[HSE06] rhombohedral Al3 Mg2 Rh1 [R-3m, No. 166], Co_Rh center, sublattice concentration 1/4: substitution energy = 2.47 eV
[GGA-PBEsol] orthorhombic Mo1 Pt2 Si3 [Pmc2_1, No. 26], Co_Pt center (10-fold site), sublattice concentration 1/8: substitution energy = 0.48 eV
[LDA] monoclinic N6 Y5 Zr1 [C2/m, No. 12], C_N center (site 1 of 2), sublattice concentration 1/18 (remark: doubtful: it includes the strain energy of another functional's geometry): substitution energy = 3.78 eV
[BEEF-vdW] orthorhombic Ca1 Cu2 O3 [Pmmn, No. 59], Pb_Cu center, sublattice concentration 1/16 (remark: doubtful: it includes the strain energy of another functional's geometry): substitution energy = 0.11 eV
[LAK] orthorhombic Ca1 Li1 Sb1 [Pnma, No. 62], Cd_Li center, sublattice concentration 1/8 (remark: doubtful: it includes the strain energy of another functional's geometry): substitution energy = 1.55 eV
[GGA-PBEsol] monoclinic Hf3 O8 Sn1 [P2, No. 3], In_Hf center (site 1 of 3), sublattice concentration 1/6: substitution energy = 7.92 eV
[r2SCAN+rVV10+SOC] orthorhombic Pb3 Se4 Sn1 [Pmn2_1, No. 31], Ge_Pb center (site 1 of 2), sublattice concentration 1/12 (remark: doubtful: it includes the strain energy of another functional's geometry): substitution energy = 0.87 eV
[r²SCAN] tetragonal Ca1 In1 N1 Sr2 [P4/mmm, No. 123], La_Sr center, sublattice concentration 1/16: substitution energy = -1.29 eV
[BEEF-vdW] tetragonal Cr1 Mn3 V4 [P4/mmm, No. 123], Nb_Cr center, sublattice concentration 1/4 (remark: doubtful: it includes the strain energy of another functional's geometry): substitution energy = 0.95 eV
[SevenNet-l3i5+D3(BJ) (machine-learned potential)] cubic F6 In1 La1 [Fm-3m, No. 225], Cl_F center, sublattice concentration 1/24: substitution energy = 2.00 eV
[GGA-PBEsol] trigonal Cl2 H12 O6 Sr1 [P321, No. 150], Br_Cl center, sublattice concentration 1/4: substitution energy = 0.36 eV
[GGA-PBEsol] rhombohedral C5 Ti2 W1 Zr2 [R3m, No. 160], Hf_Zr center (site 1 of 2), sublattice concentration 1/8: substitution energy = -0.22 eV
[PET-MAD-S 1.6+D3(BJ) (machine-learned potential)] tetragonal Bi2 Ca4 O1 [I4/mmm, No. 139], As_Bi center, sublattice concentration 1/10: substitution energy = -0.66 eV
[LDA] tetragonal Ti1 V1 [P4/nmm, No. 129], Hf_Ti center, sublattice concentration 1/16 (remark: doubtful: it includes the strain energy of another functional's geometry): substitution energy = 0.15 eV
[HSE06] monoclinic Cd1 Pb1 Se4 Sn2 [P2/m, No. 10], Cl_Se center (next to 1 Cd, 2 Pb and 3 Sn), sublattice concentration 1/16 (remark: doubtful: it includes the strain energy of another functional's geometry): substitution energy = -0.16 eV
[MACE-MPA-0 (machine-learned potential)] rhombohedral La2 O6 Sn1 Sr1 [R-3, No. 148], Ba_Sr center, sublattice concentration 1/4: substitution energy = 0.89 eV
[r2SCAN+SOC] Ti3AlB4 [Pmmm], In substituting for Al, 1 in 4: substitution energy = 1.03 eV
[r2SCAN+D3(BJ)-ATM] MAX-phase Ti2GaC, Se_C center, sublattice concentration 1/8: substitution energy = 2.19 eV
[GGA-PBEsol] monoclinic As4 Ga2 Sr3 [C2/c, No. 15], Y_Sr center (6-fold site), sublattice concentration 1/12: substitution energy = 0.27 eV
[HSE06] cubic Fe1 Ir1 V6 [Pm-3, No. 200], Co_Fe center, sublattice concentration 1/4 (remark: doubtful: it includes the strain energy of another functional's geometry): substitution energy = -0.90 eV
[vdW-DF2] hexagonal Ba1 Ga2 Pd3 [P6/mmm, No. 191], Cd_Ga center, sublattice concentration 1/12 (remark: doubtful: it includes the strain energy of another functional's geometry): substitution energy = 0.09 eV
[MACE-MPA-0 (machine-learned potential)] hexagonal Al3 Ba5 Ga2 Sn1 [P-6m2, No. 187], Tl_Ga center, sublattice concentration 1/6: substitution energy = 0.26 eV
[r²SCAN] cubic Ag1 Au1 Zr6 [Pm-3, No. 200], Ni_Ag center, sublattice concentration 1/4: substitution energy = -0.08 eV
[PET-OMat-S (machine-learned potential)] tetragonal Au1 Fe2 Hf5 [I4/mcm, No. 140], Nb_Hf center (14-fold site), sublattice concentration 1/20: substitution energy = 0.72 eV
[revTPSS] hexagonal Al1 B4 Mg1 [P6/mmm, No. 191], Sn_Al center, sublattice concentration 1/4 (remark: doubtful): substitution energy = 3.25 eV
[HSE06] tetragonal Ga1 Hf1 Rh2 [P4/mmm, No. 123], Pd_Rh center, sublattice concentration 1/16: substitution energy = 0.99 eV
[vdW-DF-C09] 4Hb-TaS2 [P63/mmc], Pt substituting for Ta (site 1 of 2), 1 in 12 (remark: doubtful: it includes the strain energy of another functional's geometry): substitution energy = 3.06 eV
[HSE06] hexagonal B1 C1 Na1 [P6_3/mmc, No. 194], Si_B center, sublattice concentration 1/18 (remark: doubtful: it includes the strain energy of another functional's geometry): substitution energy = 2.20 eV
[HSE06] Sn2TiO4 [P42/mbc], Pt substituting for Sn, 1 in 8 (remark: doubtful: it includes the strain energy of another functional's geometry): substitution energy = 3.85 eV
[MACE-MPA-0 (machine-learned potential)] orthorhombic Al12 Mo2 Ta1 Ti1 [Fmmm, No. 69], Si_Al center (next to 8 Al and 4 Mo), sublattice concentration 1/24: substitution energy = 0.34 eV
[MS0] triclinic C2 Ge7 Si7 [P1, No. 1], In_Si center (site 2 of 7), sublattice concentration 1/14 (remark: doubtful: it includes the strain energy of another functional's geometry): substitution energy = 1.46 eV
[PET-OMat-S (machine-learned potential)] D03 Cu3Al, Ir_Al center, sublattice concentration 1/8: substitution energy = 1.38 eV